{"formula": "interstitial H in loosely packed, low-density amorphous InGaZnO4 (5.24 g/cm³)", "case": "average over samples", "xc": "HSE06 (relaxed in HSE06) + transition-state theory with r²SCAN prefactors", "remark": "a learned potential made the glass; the activation energy is too high, to judge by measurements", "activation energy for defect diffusion (charge +1, 100–400 °C) [eV]": 1.22}
{"formula": "Si (silicon)", "case": "complex formed by a substitutional B dopant and an interstitial Fe atom, charge 0, spin 3/2, about C3v symmetry, nucleus: Si with 4 Si at 2.35 to 2.36 Å, 4.62 Å from the atom with the most spin, mean of 3 alike", "xc": "r²SCAN on HSE06 geometries", "remark": "the isotropic part lacks core polarization", "²⁹Si Fermi contact term [MHz]": -4.40, "b(²⁹Si) (A∥ = a + 2b) [MHz]": -0.57}
{"formula": "α-cristobalite SiO2(101) slab with single (Q3) silanols at a coverage of 4.9 nm⁻²", "case": "C atom (in C8H13HfO; bonded to 3 C and Hf) of the adsorbed product of the step O-H* + Hf(MeCp)2Me(OMe) → O-Hf(MeCp)Me(OMe)* + MeCpH, adsorption density 0.61 nm⁻²", "xc": "PBEsol ΔSCF on r²SCAN+rVV10 geometries", "remark": "not checked against measurements; the product may have lower forms", "core-level C 1s binding-energy shift (relative to C bonded to 3 C and Hf in gaseous Hf(MeCp)2Me(OMe)) [eV]": 0.33}
{"formula": "C2* → 2 C* on the Ru(0001) surface", "xc": "r²SCAN+rVV10//rev-vdW-DF2", "remark": "not checked against measurements", "surface reaction energy ΔE, each adsorbate in its own cell [eV]": -0.87}
{"formula": "P42/nmc-phase Hf0.5Zr0.5O2 whose cation sites are 3.12% Zn and whose O sites are 1.56% vacant, the vacancies compensating the dopant", "case": "coherent with the (001) plane of the polar phase at +2% biaxial strain, in its own most stable orientation, one SQS supercell (Zr16Hf15ZnO63)", "xc": "r2SCAN", "remark": "not checked against measurements; the tetragonal cell is distorted, and is tetragonal only on average", "calculated energy band gap (counting any defect levels) [eV]": 4.5}
{"formula": "amorphous HfO2 surface with an OH density of 6.7 nm⁻²", "case": "reaction O-H* + MoO2Cl2 → O-MoO2Cl* + HCl at a full inhibitor layer of trimethoxy(propyl)silane (bound by Si(nPr)(OMe)3 + H* → SiC5H13O2* + CH4O; 2.5 per nm²), less one molecule per cell,, 1.19 nm² supercell, gas pressure 10 Pa", "xc": "transition-state theory on rev-vdW-DF2//r²SCAN+rVV10", "remark": "not checked against measurements; an unconfirmed saddle; one patch of a glass that a learned potential made; with estimated vibrations", "Arrhenius activation energy of the reaction from the adsorbed state at 400 °C [eV]": 0.72, "log k (base 10, k in s⁻¹) for the surface reaction from the adsorbed state at 400 °C": 7.8, "log10 of the back-reaction rate constant in s⁻¹ at 400 °C": 11.2, "log10 γ (γ = reaction probability per collision) at 400 °C": -0.2}
{"formula": "gaseous GaH2(OH2)", "case": "name: aquadihydridogallium", "xc": "r²SCAN-D4//ωB97X-D3(BJ)", "remark": "not checked against measurements", "vertical IP [eV]": 7.23, "AIE [eV]": 5.91, "electron affinity at the fixed neutral geometry [eV]": 0.13, "EA (adiabatic, anion made up of loosely associated fragments) [eV]": 1.21, "VDE of the anionic complex of weakly interacting fragments [eV]": 2.05}
{"formula": "gaseous SiI2", "case": "name: diiodosilylene", "xc": "ωB97X-D3(BJ)", "vibrational zero-point energy [eV]": 0.052}
{"formula": "reaction Mo(CH2CHCH2)Cp(CO)2* → Mo(CH2CHCH2)Cp(CO)* + CO* on Mo(110) precovered with 1.7 CH2CHCH2 per nm²", "case": "periodic surface cell of 1.75 square nanometres", "xc": "harmonic transition-state theory on RPBE//rev-vdW-DF2", "remark": "an adsorbed state may be short-lived; may be too fast, as any rise to the separated fragments isn't counted", "log10 of the forward rate coefficient in s⁻¹ at 200 °C": 10.8, "log10 of the forward rate coefficient in s⁻¹ at 300 °C": 11.2, "log10 of the forward rate coefficient in s⁻¹ at 400 °C": 11.4}
{"formula": "GaN (gallium nitride)", "case": "interstitial O atom, neutral, defect concentration 1 × 10²⁰ cm⁻³", "xc": "HSE06 (partly with r²SCAN force constants) + T-matrix and Boltzmann transport", "remark": "the same calculation in r2SCAN missed its lab check", "mode-averaged phonon-defect scattering rate at ν = 1 THz [ns⁻¹]": 0.80, "mode-averaged phonon-defect scattering rate at ν = 1.5 THz [ns⁻¹]": 6.1, "mode-averaged phonon-defect scattering rate at ν = 2 THz [ns⁻¹]": 39, "mode-averaged phonon-defect scattering rate at ν = 3 THz [ns⁻¹]": 100, "mode-averaged phonon-defect scattering rate at ν = 4 THz [ns⁻¹]": 56, "mode-averaged phonon-defect scattering rate at ν = 6 THz [ns⁻¹]": 43}
{"formula": "beta-silicon nitride", "case": "substitutional Pt on the Si site", "xc": "r²SCAN with HSE06 band edges", "remark": "a charge may not be stable", "ZPL position for hole capture by a center of charge -2 [eV]": 3.40, "Franck–Condon shift for hole capture at charge -2 [eV]": 0.96, "mean phonon energy ħω for hole capture at q = -2 [meV]": 67, "lower bound on the electron–phonon coupling strength (Huang–Rhys S) for hole capture at defect charge -2": 14.4, "classical activation barrier to radiationless hole capture at a centre of charge -2 [eV]": 1.55, "emission FWHM at 300 K for hole capture in charge state -2 [eV]": 0.64}
{"formula": "an adatom of Mo on free-standing monolayer MoS2 (2H) under 2% biaxial tension", "xc": "dielectric-dependent range-separated hybrid r²SCAN", "remark": "the same atoms are lower as another defect; such values missed their lab check", "ε(0/+1) − Ev [eV]": 1.47, "Ec − ε(0/+1) [eV]": 0.76, "ε(+1/0) vs. vacuum [eV]": -5.03, "ε(−1/0) − Ev [eV]": 2.03, "Ec − ε(−1/0) [eV]": 0.21, "ε(0/-1) vs. vacuum [eV]": -4.47}
{"formula": "HfCp(NMe2)3 adsorbed on bare Ta(110)", "case": "intact molecule, surface coverage 0.81 nm^-2", "xc": "vdW-DF2", "shortest bond length between an N atom of the adsorbate and an Ta atom of the surface [angstrom]": 2.34}
{"formula": "the gas-phase dissociative ionization e⁻ + SiF3(OtBu) → SiF3⁺ + OtBu + 2 e⁻", "xc": "PBE0-D3(BJ)//ωB97X-D3(BJ)", "remark": "not checked against measurements", "thermochemical threshold at 0 K [eV]": 14.47}
{"formula": "(0001)-oriented GaN with an otherwise H-terminated surface and one Al in place of the nearest top atom of the same kind that is not bound to the reacting site", "case": "reaction CH3* + H* → CH4(g) (recombinative desorption) at two neighbouring top atoms (Ga-CH3 and Ga-H), θ_H = 0.75 ML, cell area 1.05 nm²", "xc": "rev-vdW-DF2//r²SCAN+rVV10", "remark": "r2SCAN+rVV10 missed its lab check on barriers", "forward reaction barrier, Ea,fwd [eV]": 2.31, "energy barrier of the reverse surface reaction, from adsorbed products [eV]": 0.59}
{"formula": "wurtzite AlN", "sg": "P63mc", "case": "vacancy of Al, net spin 1 μB at charge -2 and 0 μB at charge -3, in a metastable form at charge -2", "xc": "HSE06", "remark": "such values missed their lab check", "relaxation energy in charge state -2, from the equilibrium geometry of charge state -3 [eV]": 0.65, "HR factor, q = -2, starting at the q = -3 geometry": 10, "effective vibrational energy ħΩ of the charge -2 state along the -2/-3 configuration coordinate [meV]": 52, "relaxation energy in charge state -3, from the equilibrium geometry of charge state -2 [eV]": 0.83, "HR factor, q = -3, starting at the q = -2 geometry": 13, "effective vibrational energy ħΩ of the charge -3 state along the -2/-3 configuration coordinate [meV]": 57}
{"formula": "lone Ti atom on a substrate-free pristine 1T-ZrS2 single layer", "case": "as adsorbed, periodic sheet model with 48 atoms", "xc": "r²SCAN+rVV10", "HOMO energy relative to the vacuum level on the atom's side [eV]": -4.94, "bottom empty electronic level, measured from the vacuum level on the side where the atom sits [eV]": -4.77}
{"formula": "TiN", "sg": "Fm-3m", "case": "B step (close-packed, with a triangular microfacet) on the N-ended (111) surface, unreconstructed, one layer high, from the vicinal (331) surface with terraces 6.0 Å wide, second lowest-energy edge termination in PBEsol at midway chemical potentials, whose least coordinated atom is N with 2 neighbours, with 0.33 more N atoms per period than the crystal and its terraces would have", "xc": "RPBE on rescaled PBEsol geometries", "remark": "the same calculation in r2SCAN+rVV10 missed its lab check; a single point with large forces left, so relaxing it would change the energy; may include a rearrangement that the flat terrace's cell can't make; the unreconstructed terrace may be unstable against steps", "step formation energy per period at chemical potentials midway between the elemental limits [meV]": 1924, "step formation energy β per unit length (chemical potentials halfway between the elemental limits) [meV/Å]": 635.5, "step formation energy per period in the Ti-rich limit (μ_Ti of pure Ti) [meV]": 2435, "step formation energy per period in the N-rich limit (μ_N of pure N) [meV]": 1412}